rev-vdW-DF2 run on Al(iPr-amd) adsorbed on Al/Co-terminated CoAl(110), iPr-amd: N,N'-diisopropylacetamidinate finished: shortest interfacial Al–Co bond, adsorbate Al to surface Co = 2.43 angstrom, shortest Al(adsorbate)–Al(surface) bond length = 2.83 angstrom, adsorbate Al–C bond length = 2.37 angstrom, maximum C–C bond distance in the adsorbate = 1.53 angstrom, longest aluminum-nitrogen bond length in the adsorbate = 1.96 angstrom, longest carbon-nitrogen bond length in the adsorbate = 1.46 angstrom